Calculated properties

Nb(110) + 4.3 N/nm² (adsorbed on the bare surface), reaction N(g) → N(surface), lateral cell area of 0.92 nm²; RPBE//r2SCAN+rVV10 (remark: r2SCAN+rVV10 missed its lab check); mean energy of reaction for building up this coverage from zero -7.26 eV
surface reaction Co(CH₂CHCH₂)(CO)₃(ads) → Co(CH₂CHCH)(CO)₃(ads) + H(ads) on Co/Si-terminated CoSi(100) initially covered with CH₃ at 5.1 per nm², simulation cell of 1.56 nm² in the surface plane; rev-vdW-DF2 (remark: this method missed its lab check on clean surfaces' barriers); transition-state energy relative to the adsorbed reactant 0.61 eV; saddle-point energy with respect to the gaseous reactant -0.60 eV; change in apparent activation energy relative to the clean surface, both measured from the gas phase 0.85 eV
N-decorated O vacancy near the interface of amorphous HfO₂ on amorphous InGaZn₄O₇, at a depth of 0.2 Å in amorphous HfO₂ from interface 1; HSE06 (remark: one site in one model; shallow levels aren't counted; the passivant doesn't stay bonded at the defect; a nearby site is lower; a lower state of another sort isn't counted; includes a wider rearrangement of the stack; a more oxidized form may be more stable); thermodynamically stable charge state with EF at the valence band maximum of amorphous InGaZn₄O₇ 5 e; equilibrium defect charge in the n-type limit, EF = EC of amorphous InGaZn₄O₇ 1 e
amorphous Al₂O₃ bearing 7.2 fluorine atoms per square nanometer, O atom (bonded to C; one of 5 alike) of intact adsorbed W(CO)6, adsorbed at an areal density of 0.90/nm²; HSE06 ΔSCF on r2SCAN+rVV10 geometries (remark: its lab check passed, but had no case like this; one small patch, and a learned potential made the glass; the surface is metastable, as it has a lower form); BE(O 1s) relative to E_vac of the surface prior to adsorption (single-line experimental calibration) 540.10 eV; ΔBE(O 1s) vs. the substrate peak 2.38 eV
α-cristobalite SiO2(101) with 4.9 single silanols per nm², C atom (in C8H19HfN2O2; bonded to 2 H, N and C; one of 2 alike) of the adsorbed product of the step O-Hf(NEtMe)3* + AcOH → O-Hf(NEtMe)2(OAc)* + HNEtMe (earlier: Hf(NEtMe)4 binds at O-H and loses NEtMe as HNEtMe), coverage 0.61 per nm²; r2SCAN+rVV10 (remark: the product may have lower forms); C-H bond distance 1.10 Å; C-N bond distance 1.46 Å; bond length d(C-C) 1.53 Å; perpendicular height above the outermost heavy atom of the adsorbate-free substrate 2.1 Å
GaP (F-43m) with 6.25% of the Ga atoms replaced by Be (1.5×10²¹ cm⁻³), periodically repeated neutral dopants, lattice constants fixed at the undoped r2SCAN values, no SOC; HSE06 on r2SCAN geometries (remark: this method missed its lab check); computed shift in band-gap energy when the undoped host is given as many holes, balanced by a uniform negative background charge 0.012 eV; hole effective mass from the plasma frequency (undoped host in jellium, same p) 0.475 mₑ; unscreened plasma frequency ħω_p (undoped host, same hole density, compensating jellium) 2.12 eV
amorphous HfO₂ with one added La atom, Fermi level in the centre of the gap; r2SCAN+rVV10 on r2SCAN geometries (remark: not checked against measurements; a learned potential made the glass); lowest-energy charge state 3 e
WSi₂ (space group I4/mmm, #139), bound P–vacancy pair, with the vacancy on the W site,, P adjacent to 7 Si and 1 W; r²SCAN (remark: not checked against measurements); interstitial P–vacancy binding energy without zero-point correction (positive = attractive) 4.42 eV; ZPE-corrected binding energy of interstitial phosphorus to the vacancy (positive for attraction) 4.44 eV
gaseous Pt(CO)3(NMe3), name: tricarbonyl(trimethylamine)platinum; binary-encounter-Bethe (BEB) theory on Hartree-Fock orbitals with an ωB97M-V threshold (remark: not checked against measurements); electron-impact TICS at 50 eV 21.4 Å²; electron-impact TICS at 70 eV 23.4 Å²; electron-impact TICS at 100 eV 23.5 Å²; electron-impact TICS at 200 eV 19.5 Å²; electron-impact TICS at 500 eV 11.9 Å²; electron-impact TICS at 1000 eV 7.33 Å²
bare Al(100) surface, recoil ejection of Al from the surface, kick along the outward normal to Al, 12 Al-Al bonds to the surface, 2.03 Å below the highest atom, 1.27 nm² cell at 0 K; r²SCAN; mean length of the Al-Al bonds anchoring it to the surface, before the kick 2.85 Å; atoms-in-molecules (AIM) charge on the kicked Al before the impulse -0.03 e; average net atomic charge (Bader) per Al atom bonded to it before the recoil is applied 0.00 e
ordered Ga₀.₅Al₀.₅Sb (space group P-4m2, #115), W_Ga, ordered alloy, elemental reference states for all atomic chemical potentials; r2SCAN+rVV10 with HSE06 band edges (remark: not checked against measurements); formation energy ΔEf with the Fermi level at the center of the bandgap 4.00 eV; preferred defect charge q with the electron chemical potential at mid-gap 1 e
rock-salt PbSe (space group Fm-3m), interstitial Al; r2SCAN+rVV10 with HSE06 band edges (remark: a further charge may be stable; a lower state may be missing; this method missed its lab check); most positive thermodynamically stable charge state 3 e; minimum stable charge q_min 0.00 e
a-Ga-Zn-O (cation ratio Ga:Zn = 1:5), O atom (bonded to 1 Ga and 2 Zn; 3.92 Å from the defect) at interstitial H (charge -1; as H on metal; nearest metals Zn at 1.5 Å, Zn at 2.0 Å, Zn at 2.7 Å, Zn at 2.8 Å and Zn at 3.0 Å); HSE06 on r2SCAN geometries (remark: such values missed their lab check; a learned potential made the glass; usually not the lowest form at this charge); C_Q(¹⁷O) 4.23 MHz
V_O near the a-SiO₂/β-Ga₂O₃(-201) interface, 5.1 Å into the amorphous SiO2 from interface 1, total charge 0, reaction: Si-Si + H2 → Si-H + H-Si; r2SCAN + transition-state theory with a kT/h prefactor (remark: one path at one site in one model; not checked against measurements); base-10 logarithm of the reverse rate constant (s⁻¹) including zero-point energy at 125 °C -18.0; base-10 logarithm of the reverse rate constant (s⁻¹) including zero-point energy at 400 °C -5.1
adsorbed Mo monomer on a pseudomorphic Rh double layer on Cu(111); RPBE (remark: not checked against measurements; the adatom is metastable, as it's lower once it enters or rearranges the surface; it may sink or react before it hops; the adatom is partly embedded, or the surface buckles under it; probably depends on the cell's size; the added element's arrangement is assumed); adatom migration barrier for hopping in the most favourable direction 0.129 eV; adatom migration barrier for hopping in the second most favorable direction 0.129 eV
Mo (space group Im-3m, #229), substitutional Cu-S pair (both on Mo sites), supercell of 108 sites, pair distance 3.06 Å, ideal sites 3.15 Å apart, 4 shared host neighbours; r²SCAN; d_min(S-Mo) 2.54 Å; displacement of S from the ideal lattice site 0.26 Å